Computed values

compound  space group  case  theory  remark  result
amorphous In-Zn-O with In:Zn = 2:1  -  metal atom (of those within 4 Å) whose 1s level changes most at interstitial H (charge +1)  LAK ΔSCF on r2SCAN geometries  not checked against measurements; a learned potential made the glass; without the cell's charged background, about 0.2 eV higher per unit of positive charge; some sites include a lasting rearrangement of the glass  In 3d binding energy minus its mean value in the defect-free film (averaged over 18 In sites) 0.08 eV; In 3d XPS binding-energy shift from the element's average in the defect-free film (lowest of 18 sites occupied by In) -0.23 eV; highest In 3d core-level shift among 18 In sites, relative to the mean In 3d binding energy of the defect-free film 0.64 eV; avg. ΔBE(In 3d) (11 sites bonded to 5 O, vs. mean In BE of the defect-free film) 0.14 eV; avg. ΔBE(In 3d) (6 sites bonded to 6 O, vs. mean In BE of the defect-free film) -0.01 eV
amorphous Al2O3 on amorphous In3GaZn2O8  -  In atom (bonded to 5 O at 2.07 to 2.44 Å; 5.2 Å from the defect's centre; 0.6 Å into the amorphous Al2O3 from the interface) at an O vacancy with added H (charge +3; 0.9 Å into the amorphous In3GaZn2O8 from the interface) in a stack  HSE06 ΔSCF  atoms' shifts narrowly missed their lab check; one small model of the interface; includes a wider rearrangement of the stack; atoms move off their sites; the passivant doesn't stay bonded at the defect; includes this model's interface dipole  core-level shift (CLS) of In 3d from its mean binding energy inside the pristine (defect-free) amorphous In3GaZn2O8 1.46 eV
amorphous 2:1:2 indium-gallium-zinc oxide  -  metal atom (of those within 4 Å) whose 1s level changes most at an O vacancy (charge +2)  HSE06 ΔSCF on r2SCAN geometries  not checked against measurements; a learned potential made the glass; without the cell's charged background, about 0.2 eV higher per unit of positive charge; some sites include a lasting rearrangement of the glass  avg. ΔBE(In 3d) (6 sites bonded to 4 O, vs. mean In BE of the defect-free film) 0.77 eV; avg. ΔBE(In 3d) (6 sites bonded to 5 O, vs. mean In BE of the defect-free film) 0.49 eV; avg. ΔBE(In 3d) (3 sites bonded to 6 O, vs. mean In BE of the defect-free film) 0.50 eV; Zn 2p binding energy minus its mean value in the defect-free film (averaged over 12 Zn sites) 0.34 eV; Zn 2p XPS binding-energy shift from the element's average in the defect-free film (lowest of 12 sites occupied by Zn) -0.96 eV; highest Zn 2p core-level shift among 12 Zn sites, relative to the mean Zn 2p binding energy of the defect-free film 1.25 eV
amorphous In-Ga-O with In:Ga = 1:2  -  In atom (with a share of the trapped electrons; neighbours O at 2.17 and 2.18 Å; nearest metal In at 3.08 Å; 2.49 Å from the defect) at an O vacancy holding one H (charge -1; as H on metal; the missing O was bonded to 2 In and 1 Ga; nearest metals Ga at 1.6 Å, In at 2.4 Å, In at 2.5 Å, Ga at 3.2 Å and Ga at 3.4 Å)  LAK ΔSCF on r2SCAN geometries  not checked against measurements; a learned potential made the glass; metals trap two of the electrons, and in HSE06 such forms are almost never as stable as charge +1; includes a lasting rearrangement of the glass; without the cell's charged background, about 0.2 eV higher per unit of positive charge  In 3d binding energy relative to the average for indium in the defect-free film -0.33 eV
amorphous In-Ga-O with In:Ga = 1:1  -  In atom (neighbours O at 2.15, 2.15, 2.16, 2.26, 2.30 and 2.37 Å; nearest metal Ga at 3.04 Å; 3.56 Å from the defect) at interstitial H (charge +1; as a hydroxyl; nearest metals Ga at 2.4 Å, Ga at 2.4 Å, In at 2.8 Å, In at 2.9 Å and Ga at 3.0 Å)  LAK ΔSCF on r2SCAN geometries  not checked against measurements; a learned potential made the glass; includes a lasting rearrangement of the glass; without the cell's charged background, about 0.2 eV higher per unit of positive charge  In 3d binding energy relative to the average for indium in the defect-free film 0.50 eV
amorphous In-Ga-Zn oxide (In:Ga:Zn = 4:1:1)  -  In atom (with a share of the trapped electrons; neighbours O at 2.12, 2.20, 2.28 and 2.36 Å; nearest metal In at 3.16 Å; 1.87 Å from the defect) at an O vacancy holding one H (charge -1; as H on metal; the missing O was bonded to 4 In; nearest metals In at 1.9 Å, In at 1.9 Å, In at 2.2 Å, In at 2.7 Å and In at 3.9 Å)  HSE06 ΔSCF on r2SCAN geometries  not checked against measurements; a learned potential made the glass; it may ionize in a larger cell; metals trap two of the electrons, and in HSE06 such forms are almost never as stable as charge +1; without the cell's charged background, about 0.2 eV higher per unit of positive charge  In 3d binding energy relative to the average for indium in the defect-free film -0.65 eV
amorphous In-Ga-Zn oxide (In:Ga:Zn = 1:3:2)  -  nearest metal to an H on metal at interstitial H (charge -1)  HSE06 ΔSCF on r2SCAN geometries  not checked against measurements; a learned potential made the glass; without the cell's charged background, about 0.2 eV higher per unit of positive charge; some sites include a lasting rearrangement of the glass; most sites probably have a lower form  In 3d XPS binding-energy shift from the element's average in the defect-free film (lowest of 5 sites occupied by In) -0.60 eV; highest In 3d core-level shift among 5 In sites, relative to the mean In 3d binding energy of the defect-free film 0.24 eV
In2O3 (amorphous)  -  In atom (neighbours O at 2.12, 2.23, 2.24, 2.25, 2.45 and 2.52 Å; H at 1.91 Å; nearest metal In at 3.22 Å; 1.91 Å from the defect) at interstitial H (charge -1; as H on metal; nearest metals In at 1.9 Å, In at 2.0 Å, In at 2.8 Å, In at 3.3 Å and In at 3.6 Å)  r2SCAN ΔSCF  not checked against measurements; a learned potential made the glass; usually not the lowest form at this charge; without the cell's charged background, about 0.2 eV higher per unit of positive charge  In 3d binding energy relative to the average for indium in the defect-free film -0.15 eV
amorphous In-Ga-Zn oxide (In:Ga:Zn = 2:1:3)  -  In atom (neighbours O at 2.05, 2.11, 2.13, 2.18 and 2.23 Å; nearest metal Zn at 3.22 Å; 2.33 Å from the defect) at an O vacancy (charge +2; the missing O was bonded to 3 In and 1 Ga; nearest metals In at 2.2 Å, In at 2.3 Å, In at 2.5 Å, Ga at 2.6 Å and Ga at 3.1 Å)  LAK ΔSCF on r2SCAN geometries  not checked against measurements; a learned potential made the glass; without the cell's charged background, about 0.2 eV higher per unit of positive charge  In 3d binding energy relative to the average for indium in the defect-free film 0.10 eV
amorphous HfO2 on amorphous InGaZn4O7  -  In atom (bonded to 5 O at 2.01 to 2.19 Å; 2.0 Å from the defect's centre; 1.9 Å into the amorphous InGaZn4O7 from the interface) at an O vacancy with added 2 H (charge +4; 1.0 Å into the amorphous InGaZn4O7 from the interface) in a stack  HSE06 ΔSCF  atoms' shifts narrowly missed their lab check; one small model of the interface; includes a wider rearrangement of the stack; the passivant doesn't stay bonded at the defect  EB(In 3d, with defect) − EB(In 3d, same atom without defect) 1.23 eV
amorphous 10:1:1 indium-gallium-zinc oxide  -  In atom (neighbours O at 1.99, 2.05, 2.06 and 2.07 Å; nearest metal Zn at 3.15 Å; 2.17 Å from the defect) at an O vacancy (charge +2; the missing O was bonded to 4 In; nearest metals In at 2.0 Å, In at 2.2 Å, In at 2.3 Å, In at 2.3 Å and Ga at 3.4 Å)  r2SCAN ΔSCF  not checked against measurements; a learned potential made the glass; without the cell's charged background, about 0.2 eV higher per unit of positive charge  In 3d binding energy relative to the average for indium in the defect-free film 0.09 eV
InGaZnO4 (amorphous, quench rate = 270 K/ps)  -  In atom (with a share of the trapped electrons; neighbours O at 2.11, 2.11 and 2.19 Å; nearest metal Ga at 2.62 Å; 1.33 Å from the defect) at an O vacancy with one H 2.7 Å away (charge -1; as H on metal; the missing O was bonded to 1 In, 1 Ga and 1 Zn; the metals nearest to the vacant site are In at 1.3 Å, Ga at 1.6 Å, Zn at 2.7 Å, In at 3.1 Å and Ga at 3.4 Å)  LAK ΔSCF on r2SCAN geometries  not checked against measurements; a learned potential made the glass; metals trap two of the electrons, and in HSE06 such forms are almost never as stable as charge +1; without the cell's charged background, about 0.2 eV higher per unit of positive charge  In 3d binding energy relative to the average for indium in the defect-free film -0.04 eV
amorphous 3:2:1 indium-gallium-zinc oxide  -  In atom (with a share of the trapped electrons; neighbours O at 2.15, 2.23, 2.24, 2.26 and 2.61 Å; nearest metal In at 3.12 Å; 4.34 Å from the defect) at interstitial H (charge -1; as a hydroxyl; nearest metals Ga at 2.5 Å, In at 2.6 Å, Zn at 2.6 Å, Zn at 3.0 Å and In at 3.1 Å)  HSE06 ΔSCF on r2SCAN geometries  not checked against measurements; a learned potential made the glass; it may ionize in a larger cell; metals trap two of the electrons, and in HSE06 such forms are almost never as stable as charge +1; includes a lasting rearrangement of the glass; without the cell's charged background, about 0.2 eV higher per unit of positive charge  In 3d binding energy relative to the average for indium in the defect-free film -0.36 eV
amorphous 1:3:6 indium-gallium-zinc oxide  -  In atom (with a share of the trapped electrons; neighbours O at 2.18, 2.18, 2.28 and 2.34 Å; nearest metal In at 3.16 Å; 2.04 Å from the defect) at an O vacancy (charge 0; the missing O was bonded to 3 In and 1 Zn; nearest metals In at 2.0 Å, Zn at 2.4 Å, In at 2.5 Å, In at 2.5 Å and In at 3.0 Å)  LAK ΔSCF on r2SCAN geometries  not checked against measurements; a learned potential made the glass; it may ionize in a larger cell  In 3d binding energy relative to the average for indium in the defect-free film -0.58 eV
amorphous In-Ga-Zn oxide (In:Ga:Zn = 2:1:1)  -  In atom (with a share of the trapped electrons; neighbours O at 2.06, 2.14 and 2.16 Å; nearest metal Ga at 2.66 Å; 1.77 Å from the defect) at an O vacancy with one H 2.3 Å away (charge -1; as H on metal; the missing O was bonded to 1 In, 1 Ga and 1 Zn; the metals nearest to the vacant site are Ga at 1.6 Å, In at 1.8 Å, Zn at 2.6 Å, Zn at 2.9 Å and Ga at 3.4 Å)  r2SCAN ΔSCF  not checked against measurements; a learned potential made the glass; metals trap two of the electrons, and in HSE06 such forms are almost never as stable as charge +1; without the cell's charged background, about 0.2 eV higher per unit of positive charge  In 3d binding energy relative to the average for indium in the defect-free film -0.42 eV
amorphous In-Ga-O with In:Ga = 2:1  -  In atom (neighbours O at 2.07, 2.11, 2.15, 2.15 and 2.16 Å; nearest metal Ga at 3.03 Å; 2.21 Å from the defect) at an O vacancy (charge +2; the missing O was bonded to 4 In; nearest metals In at 2.2 Å, In at 2.4 Å, In at 2.6 Å, In at 2.7 Å and In at 3.5 Å)  LAK ΔSCF on r2SCAN geometries  not checked against measurements; a learned potential made the glass; without the cell's charged background, about 0.2 eV higher per unit of positive charge  In 3d binding energy relative to the average for indium in the defect-free film 0.15 eV
amorphous 5:1:6 indium-gallium-zinc oxide  -  In atom (with a share of the trapped electrons; neighbours O at 2.14, 2.20, 2.24 and 2.36 Å; H at 2.03 Å; nearest metal In at 2.89 Å; 1.85 Å from the defect) at an O vacancy with one H 2.6 Å away (charge -1; as H on metal; the missing O was bonded to 2 In and 2 Zn; the metals nearest to the vacant site are In at 1.6 Å, In at 1.9 Å, Zn at 2.6 Å, Zn at 2.7 Å and Zn at 2.9 Å)  r2SCAN ΔSCF  not checked against measurements; a learned potential made the glass; it may ionize in a larger cell; metals trap two of the electrons, and in HSE06 such forms are almost never as stable as charge +1; without the cell's charged background, about 0.2 eV higher per unit of positive charge  In 3d binding energy relative to the average for indium in the defect-free film -0.31 eV
amorphous In-Zn oxide (In:Zn = 1:3)  -  In atom (with a share of the trapped electrons; neighbours O at 2.14, 2.19 and 2.22 Å; nearest metal In at 2.86 Å; 1.79 Å from the defect) at an O vacancy (charge 0; the missing O was bonded to 3 In and 1 Zn; nearest metals In at 1.8 Å, In at 2.0 Å, Zn at 2.5 Å, In at 2.7 Å and In at 3.5 Å)  r2SCAN ΔSCF  not checked against measurements; a learned potential made the glass; it may ionize in a larger cell  In 3d binding energy relative to the average for indium in the defect-free film -0.49 eV
amorphous In-Ga-Zn oxide (In:Ga:Zn = 1:1:4)  -  In atom (with a share of the trapped electrons; neighbours O at 2.08, 2.15, 2.24, 2.41 and 2.48 Å; nearest metal Ga at 2.58 Å; 1.77 Å from the defect) at an O vacancy with one H 4.2 Å away (charge -1; as H on metal; the missing O was bonded to 1 In and 3 Zn; the metals nearest to the vacant site are Ga at 1.5 Å, In at 1.8 Å, Zn at 2.5 Å, Zn at 2.6 Å and Zn at 3.3 Å)  HSE06 ΔSCF on r2SCAN geometries  not checked against measurements; a learned potential made the glass; metals trap two of the electrons, and in HSE06 such forms are almost never as stable as charge +1; without the cell's charged background, about 0.2 eV higher per unit of positive charge  In 3d binding energy relative to the average for indium in the defect-free film -0.63 eV
amorphous In-Zn oxide (In:Zn = 5:1)  -  In atom (neighbours O at 2.05, 2.08, 2.10, 2.12 and 2.17 Å; nearest metal Zn at 3.13 Å; 2.7 Å from the defect) at an O vacancy (charge +2; the missing O was bonded to 4 In; nearest metals In at 2.3 Å, In at 2.7 Å, In at 2.7 Å, In at 2.8 Å and In at 3.4 Å)  r2SCAN ΔSCF  not checked against measurements; a learned potential made the glass; without the cell's charged background, about 0.2 eV higher per unit of positive charge  In 3d binding energy relative to the average for indium in the defect-free film -0.06 eV
a-Al2O3 on a-InGaZn4O7  -  In atom (bonded to 6 O at 2.13 to 2.31 Å; bonded to the added O; 0.7 Å into the amorphous InGaZn4O7 from the interface) at interstitial O (charge 0; 1.4 Å into the amorphous Al2O3 from the interface) in a stack  r2SCAN ΔSCF on HSE06 geometries  atoms' shifts narrowly missed their lab check; one small model of the interface; includes a wider rearrangement of the stack; atoms move off their sites  EB(In 3d, with defect) − EB(In 3d, same atom without defect) -0.03 eV
amorphous 1:4:1 indium-gallium-zinc oxide  -  In atom (neighbours O at 2.03, 2.12, 2.12, 2.25 and 2.31 Å; nearest metal Ga at 2.99 Å; 2.46 Å from the defect) at an O vacancy (charge +2; the missing O was bonded to 3 In and 1 Ga; nearest metals In at 2.4 Å, In at 2.5 Å, In at 2.5 Å, Ga at 2.5 Å and Ga at 3.2 Å)  HSE06 ΔSCF on r2SCAN geometries  not checked against measurements; a learned potential made the glass; includes a lasting rearrangement of the glass; without the cell's charged background, about 0.2 eV higher per unit of positive charge  In 3d binding energy relative to the average for indium in the defect-free film 0.20 eV
amorphous In-Ga-Zn oxide (In:Ga:Zn = 3:1:2)  -  In atom (neighbours O at 2.10, 2.14, 2.17, 2.25 and 2.33 Å; H at 1.90 Å; nearest metal In at 3.05 Å; 1.9 Å from the defect) at interstitial H (charge -1; as H on metal; nearest metals In at 1.9 Å, In at 2.0 Å, Zn at 2.3 Å, Zn at 2.8 Å and In at 3.2 Å)  LAK ΔSCF on r2SCAN geometries  not checked against measurements; a learned potential made the glass; usually not the lowest form at this charge; without the cell's charged background, about 0.2 eV higher per unit of positive charge  In 3d binding energy relative to the average for indium in the defect-free film -0.02 eV
amorphous 1:2:1 indium-gallium-zinc oxide  -  In atom (neighbours O at 2.08, 2.16, 2.17, 2.23 and 2.27 Å; nearest metal Ga at 2.93 Å; 3.03 Å from the defect) at an O vacancy (charge +2; the missing O was bonded to 1 In, 1 Ga and 1 Zn; nearest metals Ga at 1.9 Å, Zn at 2.1 Å, In at 3.0 Å, In at 3.1 Å and In at 3.4 Å)  HSE06 ΔSCF on r2SCAN geometries  not checked against measurements; a learned potential made the glass; the structure isn't a minimum in HSE06; includes a lasting rearrangement of the glass; without the cell's charged background, about 0.2 eV higher per unit of positive charge  In 3d binding energy relative to the average for indium in the defect-free film 1.14 eV
amorphous 2:3:1 indium-gallium-zinc oxide  -  metal with a share of the trapped electrons at interstitial H (charge -1; with two electrons trapped on metals)  LAK ΔSCF on r2SCAN geometries  not checked against measurements; a learned potential made the glass; without the cell's charged background, about 0.2 eV higher per unit of positive charge; some sites may ionize in a larger cell; some sites aren't minima in HSE06; some sites include a lasting rearrangement of the glass; most sites are probably less stable than at charge +1  In 3d binding energy minus its mean value in the defect-free film (averaged over 33 In sites) -0.51 eV; In 3d XPS binding-energy shift from the element's average in the defect-free film (lowest of 33 sites occupied by In) -1.37 eV; highest In 3d core-level shift among 33 In sites, relative to the mean In 3d binding energy of the defect-free film -0.01 eV; avg. ΔBE(In 3d) (7 sites bonded to 3 O, vs. mean In BE of the defect-free film) -0.41 eV; avg. ΔBE(In 3d) (22 sites bonded to 4 O, vs. mean In BE of the defect-free film) -0.54 eV; avg. ΔBE(In 3d) (4 sites bonded to 5 O, vs. mean In BE of the defect-free film) -0.48 eV
amorphous In-Ga-Zn oxide (In:Ga:Zn = 1:1:2)  -  In atom (with a share of the trapped electrons; neighbours O at 2.23, 2.23 and 2.33 Å; nearest metal Zn at 2.84 Å; 2.91 Å from the defect) at interstitial H (charge -1; as a hydroxyl; nearest metals Ga at 2.3 Å, Ga at 2.4 Å, In at 2.8 Å, In at 2.8 Å and Zn at 2.9 Å)  LAK ΔSCF on r2SCAN geometries  not checked against measurements; a learned potential made the glass; it may ionize in a larger cell; metals trap two of the electrons, and in HSE06 such forms are almost never as stable as charge +1; includes a lasting rearrangement of the glass; without the cell's charged background, about 0.2 eV higher per unit of positive charge  In 3d binding energy relative to the average for indium in the defect-free film -0.25 eV
amorphous In-Ga-O with In:Ga = 1:5  -  In atom (with a share of the trapped electrons; neighbours O at 2.14, 2.31, 2.38, 2.38 and 2.39 Å; nearest metal Ga at 2.66 Å; 1.99 Å from the defect) at an O vacancy (charge 0; the missing O was bonded to 1 In and 2 Ga; nearest metals Ga at 1.4 Å, In at 2.0 Å, Ga at 2.7 Å, Ga at 2.9 Å and Ga at 3.3 Å)  LAK ΔSCF on r2SCAN geometries  not checked against measurements; a learned potential made the glass  In 3d binding energy relative to the average for indium in the defect-free film -0.31 eV
amorphous 5:1:3 indium-gallium-zinc oxide  -  In atom (with a share of the trapped electrons; neighbours O at 2.14, 2.19, 2.24 and 2.25 Å; nearest metal In at 2.91 Å; 2.26 Å from the defect) at an O vacancy holding one H (charge -1; as H on metal; the missing O was bonded to 2 In and 2 Zn; nearest metals Zn at 1.7 Å, Zn at 2.0 Å, In at 2.3 Å, In at 2.4 Å and Ga at 3.5 Å)  r2SCAN ΔSCF  not checked against measurements; a learned potential made the glass; it may ionize in a larger cell; metals trap two of the electrons, and in HSE06 such forms are almost never as stable as charge +1; without the cell's charged background, about 0.2 eV higher per unit of positive charge  In 3d binding energy relative to the average for indium in the defect-free film -0.17 eV
amorphous 3:1:1 indium-gallium-zinc oxide  -  In atom (neighbours O at 2.13, 2.13, 2.20, 2.30 and 2.40 Å; H at 1.86 Å; nearest metal Ga at 2.93 Å; 1.86 Å from the defect) at an O vacancy with one H 2.8 Å away (charge -1; as H on metal; the missing O was bonded to 3 In; the metals nearest to the vacant site are In at 1.6 Å, In at 1.8 Å, In at 2.3 Å, In at 3.2 Å and Ga at 3.6 Å)  HSE06 ΔSCF on r2SCAN geometries  not checked against measurements; a learned potential made the glass; it may ionize in a larger cell; metals trap two of the electrons, and in HSE06 such forms are almost never as stable as charge +1; without the cell's charged background, about 0.2 eV higher per unit of positive charge  In 3d binding energy relative to the average for indium in the defect-free film 0.08 eV
beta-gallium sesquioxide  #12  nearest-neighbor In_Ga–V_Ga pair, charge -3, on the Ga site with 4 O at 1.84 to 1.87 Å, the Ga site with 4 O at 1.84 to 1.87 Å, the Ga site with 4 O at 1.84 to 1.87 Å and the Ga site with 6 O at 1.94 to 2.08 Å, atom: In with 6 O at 2.08 to 2.24 Å, part of the defect  r2SCAN ΔSCF  such values missed their lab check, which had only other elements  In 3d XPS chemical shift vs. In on the Ga site (q = 0) -0.65 eV; initial-state term of ΔEB(In 3d) (reference: In on the Ga site, defect charge 0) -0.65 eV; final-state relaxation contribution to the In 3d BE shift (reference: In on the Ga sublattice at charge 0) 0.00 eV
amorphous In-Ga oxide (In:Ga = 3:1)  -  In atom (with a share of the trapped electrons; neighbours O at 2.10, 2.15 and 2.21 Å; nearest metal In at 3.07 Å; 2.59 Å from the defect) at interstitial H (charge -1; as a hydroxyl; nearest metals In at 2.6 Å, In at 2.6 Å, In at 2.9 Å, In at 3.2 Å and In at 3.5 Å)  LAK ΔSCF on r2SCAN geometries  not checked against measurements; a learned potential made the glass; metals trap two of the electrons, and in HSE06 such forms are almost never as stable as charge +1; without the cell's charged background, about 0.2 eV higher per unit of positive charge  In 3d binding energy relative to the average for indium in the defect-free film 0.11 eV
CuAu-I ordered InGaAs2  P-4m2  Cd on Ga's site, In and Ga in alternate (001) planes (the real alloy is mostly random), charge -1, atom: In with 4 As at 2.59 to 2.64 Å, 4.2 Å from the defect  HSE06 ΔSCF on r2SCAN geometries  such values missed their lab check, which had only other elements; one k-point can split like atoms by about 0.3 eV  In 3d core-level shift (CLS) referenced to the ideal bulk crystal -0.26 eV